At the r2SCAN level, thallium(III) fluoride (TlF3) (space group #62) (at a temperature of 300 K) shows a lattice thermal conductivity along the a axis within a single 100 nm grain of 2.5 W m⁻¹ K⁻¹, a grain-interior phonon thermal conductivity parallel to b at 100 nm grain size of 1.8 W m⁻¹ K⁻¹ and a lattice thermal conductivity κL of an individual 100 nm crystallite along the c axis of 1.8 W m⁻¹ K⁻¹. According to r2SCAN+rVV10, ordered AgIn0.5Ga0.5Te2 (space group #82) (at a temperature of 300 K) has a lattice thermal conductivity along the a axis within a single 100 nm grain of 0.92 W m⁻¹ K⁻¹, a grain-interior phonon thermal conductivity parallel to b at 100 nm grain size of 0.92 W m⁻¹ K⁻¹ and a lattice thermal conductivity κL of an individual 100 nm crystallite along the c axis of 0.80 W m⁻¹ K⁻¹. At the r2SCAN level, gamma-triphosphorus pentanitride (at a temperature of 300 K) shows a lattice thermal conductivity along the a axis within a single 100 nm grain of 96 W m⁻¹ K⁻¹, a grain-interior phonon thermal conductivity parallel to b at 100 nm grain size of 16 W m⁻¹ K⁻¹ and a lattice thermal conductivity κL of an individual 100 nm crystallite along the c axis of 14 W m⁻¹ K⁻¹. At the r2SCAN level, Li4SrBi2 (space group R-3m) (at 300 K) shows a lattice thermal conductivity along the a axis within a single 100 nm grain of 2.0 W m⁻¹ K⁻¹, a grain-interior phonon thermal conductivity parallel to b at 100 nm grain size of 2.0 W m⁻¹ K⁻¹ and a lattice thermal conductivity κL of an individual 100 nm crystallite along the c axis of 1.0 W m⁻¹ K⁻¹. At the r2SCAN level, La2ScRhO6 (space group P21/c) (at 300 K) shows a lattice thermal conductivity along the a axis within a single 100 nm grain of 3.0 W m⁻¹ K⁻¹, a grain-interior phonon thermal conductivity parallel to b at 100 nm grain size of 2.9 W m⁻¹ K⁻¹ and a lattice thermal conductivity κL of an individual 100 nm crystallite along the c axis of 3.0 W m⁻¹ K⁻¹. At the r2SCAN level, Ge1 Se4 Zn2 (space group #121) (at a temperature of 600 K) shows a lattice thermal conductivity along the a axis within a single 100 nm grain of 1.7 W m⁻¹ K⁻¹, a grain-interior phonon thermal conductivity parallel to b at 100 nm grain size of 1.7 W m⁻¹ K⁻¹ and a lattice thermal conductivity κL of an individual 100 nm crystallite along the c axis of 2.9 W m⁻¹ K⁻¹. At the r2SCAN+rVV10 level, Ag2BiInS4 (space group Pmn21) (at 300 K) shows a lattice thermal conductivity along the a axis within a single 100 nm grain of 0.64 W m⁻¹ K⁻¹, a grain-interior phonon thermal conductivity parallel to b at 100 nm grain size of 0.30 W m⁻¹ K⁻¹ and a lattice thermal conductivity κL of an individual 100 nm crystallite along the c axis of 0.38 W m⁻¹ K⁻¹. According to r2SCAN+U, Co1 Nb1 O4 (space group #12) (at a temperature of 600 K) has a lattice thermal conductivity along the a axis within a single 100 nm grain of 6.7 W m⁻¹ K⁻¹, a grain-interior phonon thermal conductivity parallel to b at 100 nm grain size of 10 W m⁻¹ K⁻¹ and a lattice thermal conductivity κL of an individual 100 nm crystallite along the c axis of 7.2 W m⁻¹ K⁻¹. At the r2SCAN level, Ba2 Cu1 O1 P1 (space group #11) (at a temperature of 300 K) shows a lattice thermal conductivity along the a axis within a single 100 nm grain of 1.2 W m⁻¹ K⁻¹, a grain-interior phonon thermal conductivity parallel to b at 100 nm grain size of 2.3 W m⁻¹ K⁻¹ and a lattice thermal conductivity κL of an individual 100 nm crystallite along the c axis of 1.5 W m⁻¹ K⁻¹. According to r2SCAN, sodium pyrosulfate (Na2S2O7) (space group #2) (at a temperature of 300 K) has a lattice thermal conductivity along the a axis within a single 100 nm grain of 1.0 W m⁻¹ K⁻¹, a grain-interior phonon thermal conductivity parallel to b at 100 nm grain size of 0.90 W m⁻¹ K⁻¹ and a lattice thermal conductivity κL of an individual 100 nm crystallite along the c axis of 0.99 W m⁻¹ K⁻¹. At the r2SCAN level, Ba4 Hf3 O10 (space group #139) (at a temperature of 600 K) shows a lattice thermal conductivity along the a axis within a single 100 nm grain of 2.5 W m⁻¹ K⁻¹, a grain-interior phonon thermal conductivity parallel to b at 100 nm grain size of 2.5 W m⁻¹ K⁻¹ and a lattice thermal conductivity κL of an individual 100 nm crystallite along the c axis of 1.4 W m⁻¹ K⁻¹. According to r2SCAN, ordered BeSn0.5Ge0.5As2 (space group #82) (at a temperature of 300 K) has a lattice thermal conductivity along the a axis within a single 100 nm grain of 10 W m⁻¹ K⁻¹, a grain-interior phonon thermal conductivity parallel to b at 100 nm grain size of 10 W m⁻¹ K⁻¹ and a lattice thermal conductivity κL of an individual 100 nm crystallite along the c axis of 8.3 W m⁻¹ K⁻¹. According to r2SCAN, gallium phosphide (GaP) (space group #136) (at a temperature of 300 K) has a lattice thermal conductivity along the a axis within a single 100 nm grain of 12 W m⁻¹ K⁻¹, a grain-interior phonon thermal conductivity parallel to b at 100 nm grain size of 12 W m⁻¹ K⁻¹ and a lattice thermal conductivity κL of an individual 100 nm crystallite along the c axis of 18 W m⁻¹ K⁻¹. According to r2SCAN+rVV10, zirconium nitride chloride (ZrNCl) (space group #166) (at a temperature of 600 K) has a lattice thermal conductivity along the a axis within a single 100 nm grain of 7.5 W m⁻¹ K⁻¹, a grain-interior phonon thermal conductivity parallel to b at 100 nm grain size of 7.5 W m⁻¹ K⁻¹ and a lattice thermal conductivity κL of an individual 100 nm crystallite along the c axis of 0.58 W m⁻¹ K⁻¹. At the r2SCAN+rVV10 level, As4 Be1 Cd1 Sn2 (space group #82) (at a temperature of 300 K) shows a lattice thermal conductivity along the a axis within a single 100 nm grain of 5.3 W m⁻¹ K⁻¹, a grain-interior phonon thermal conductivity parallel to b at 100 nm grain size of 5.3 W m⁻¹ K⁻¹ and a lattice thermal conductivity κL of an individual 100 nm crystallite along the c axis of 3.9 W m⁻¹ K⁻¹. At the r2SCAN+rVV10 level, AgIn2SbTe2 (space group Cmc21) (at 300 K) shows a lattice thermal conductivity along the a axis within a single 100 nm grain of 1.0 W m⁻¹ K⁻¹, a grain-interior phonon thermal conductivity parallel to b at 100 nm grain size of 0.89 W m⁻¹ K⁻¹ and a lattice thermal conductivity κL of an individual 100 nm crystallite along the c axis of 0.94 W m⁻¹ K⁻¹. According to r2SCAN, Ir1 O12 Y6 (space group #148) (at a temperature of 300 K) has a lattice thermal conductivity along the a axis within a single 100 nm grain of 3.3 W m⁻¹ K⁻¹, a grain-interior phonon thermal conductivity parallel to b at 100 nm grain size of 3.3 W m⁻¹ K⁻¹ and a lattice thermal conductivity κL of an individual 100 nm crystallite along the c axis of 4.1 W m⁻¹ K⁻¹. According to r2SCAN, F5 In3 O2 (space group #62) (at a temperature of 300 K) has a lattice thermal conductivity along the a axis within a single 100 nm grain of 3.3 W m⁻¹ K⁻¹, a grain-interior phonon thermal conductivity parallel to b at 100 nm grain size of 2.0 W m⁻¹ K⁻¹ and a lattice thermal conductivity κL of an individual 100 nm crystallite along the c axis of 2.5 W m⁻¹ K⁻¹. At the r2SCAN+rVV10 level, ordered CaSe0.75S0.25 (space group #13) (at a temperature of 600 K) shows a lattice thermal conductivity along the a axis within a single 100 nm grain of 3.1 W m⁻¹ K⁻¹, a grain-interior phonon thermal conductivity parallel to b at 100 nm grain size of 3.0 W m⁻¹ K⁻¹ and a lattice thermal conductivity κL of an individual 100 nm crystallite along the c axis of 3.2 W m⁻¹ K⁻¹. At the r2SCAN level, Al2 C1 S1 (space group #122) (at a temperature of 300 K) shows a lattice thermal conductivity along the a axis within a single 100 nm grain of 29 W m⁻¹ K⁻¹, a grain-interior phonon thermal conductivity parallel to b at 100 nm grain size of 29 W m⁻¹ K⁻¹ and a lattice thermal conductivity κL of an individual 100 nm crystallite along the c axis of 27 W m⁻¹ K⁻¹. According to r2SCAN+rVV10, Ba6 S1 Se3 Te2 (space group #12) (at a temperature of 600 K) has a lattice thermal conductivity along the a axis within a single 100 nm grain of 1.1 W m⁻¹ K⁻¹, a grain-interior phonon thermal conductivity parallel to b at 100 nm grain size of 1.3 W m⁻¹ K⁻¹ and a lattice thermal conductivity κL of an individual 100 nm crystallite along the c axis of 1.2 W m⁻¹ K⁻¹. According to r2SCAN, B2 Ba1 F2 O6 Zn3 (space group #147) (at a temperature of 600 K) has a lattice thermal conductivity along the a axis within a single 100 nm grain of 1.4 W m⁻¹ K⁻¹, a grain-interior phonon thermal conductivity parallel to b at 100 nm grain size of 1.4 W m⁻¹ K⁻¹ and a lattice thermal conductivity κL of an individual 100 nm crystallite along the c axis of 0.92 W m⁻¹ K⁻¹. According to r2SCAN+U, manganese selenite (MnSeO3) (space group #14) (at a temperature of 300 K) has a lattice thermal conductivity along the a axis within a single 100 nm grain of 0.82 W m⁻¹ K⁻¹, a grain-interior phonon thermal conductivity parallel to b at 100 nm grain size of 0.76 W m⁻¹ K⁻¹ and a lattice thermal conductivity κL of an individual 100 nm crystallite along the c axis of 0.94 W m⁻¹ K⁻¹. According to r2SCAN+U, β-lithium iron phosphate (at a temperature of 600 K) has a lattice thermal conductivity along the a axis within a single 100 nm grain of 3.0 W m⁻¹ K⁻¹, a grain-interior phonon thermal conductivity parallel to b at 100 nm grain size of 3.0 W m⁻¹ K⁻¹ and a lattice thermal conductivity κL of an individual 100 nm crystallite along the c axis of 3.1 W m⁻¹ K⁻¹. According to r2SCAN, defect chalcopyrite cadmium thioaluminate (at a temperature of 300 K) has a lattice thermal conductivity along the a axis within a single 100 nm grain of 3.1 W m⁻¹ K⁻¹, a grain-interior phonon thermal conductivity parallel to b at 100 nm grain size of 3.1 W m⁻¹ K⁻¹ and a lattice thermal conductivity κL of an individual 100 nm crystallite along the c axis of 3.0 W m⁻¹ K⁻¹. According to r2SCAN+rVV10, Ca2 Ga2 O2 Se3 (space group #164) (at a temperature of 600 K) has a lattice thermal conductivity along the a axis within a single 100 nm grain of 3.9 W m⁻¹ K⁻¹, a grain-interior phonon thermal conductivity parallel to b at 100 nm grain size of 3.9 W m⁻¹ K⁻¹ and a lattice thermal conductivity κL of an individual 100 nm crystallite along the c axis of 0.41 W m⁻¹ K⁻¹. At the r2SCAN level, Li1 Na3 O6 Te1 Zn1 (space group #5) (at a temperature of 300 K) shows a lattice thermal conductivity along the a axis within a single 100 nm grain of 2.9 W m⁻¹ K⁻¹, a grain-interior phonon thermal conductivity parallel to b at 100 nm grain size of 2.7 W m⁻¹ K⁻¹ and a lattice thermal conductivity κL of an individual 100 nm crystallite along the c axis of 2.5 W m⁻¹ K⁻¹. According to r2SCAN, CsZn4As3 (space group P4/mmm) (at 300 K) has a lattice thermal conductivity along the a axis within a single 100 nm grain of 1.7 W m⁻¹ K⁻¹, a grain-interior phonon thermal conductivity parallel to b at 100 nm grain size of 1.7 W m⁻¹ K⁻¹ and a lattice thermal conductivity κL of an individual 100 nm crystallite along the c axis of 0.49 W m⁻¹ K⁻¹. According to r2SCAN, Bi2 O1 S2 (space group #36) (at a temperature of 300 K) has a lattice thermal conductivity along the a axis within a single 100 nm grain of 1.7 W m⁻¹ K⁻¹, a grain-interior phonon thermal conductivity parallel to b at 100 nm grain size of 0.75 W m⁻¹ K⁻¹ and a lattice thermal conductivity κL of an individual 100 nm crystallite along the c axis of 0.73 W m⁻¹ K⁻¹. At the r2SCAN+rVV10 level, Hf1 Mn2 Te4 (space group #12) (at a temperature of 600 K) shows a lattice thermal conductivity along the a axis within a single 100 nm grain of 0.56 W m⁻¹ K⁻¹, a grain-interior phonon thermal conductivity parallel to b at 100 nm grain size of 0.91 W m⁻¹ K⁻¹ and a lattice thermal conductivity κL of an individual 100 nm crystallite along the c axis of 0.51 W m⁻¹ K⁻¹. According to r2SCAN+U, Ag1 Ni2 O6 Te1 (space group #1) (at a temperature of 600 K) has a lattice thermal conductivity along the a axis within a single 100 nm grain of 2.5 W m⁻¹ K⁻¹, a grain-interior phonon thermal conductivity parallel to b at 100 nm grain size of 2.2 W m⁻¹ K⁻¹ and a lattice thermal conductivity κL of an individual 100 nm crystallite along the c axis of 2.2 W m⁻¹ K⁻¹. At the r2SCAN+rVV10 level, Ga1 P1 S2 Se2 (space group #1) (at a temperature of 600 K) shows a lattice thermal conductivity along the a axis within a single 100 nm grain of 1.6 W m⁻¹ K⁻¹, a grain-interior phonon thermal conductivity parallel to b at 100 nm grain size of 1.6 W m⁻¹ K⁻¹ and a lattice thermal conductivity κL of an individual 100 nm crystallite along the c axis of 2.0 W m⁻¹ K⁻¹.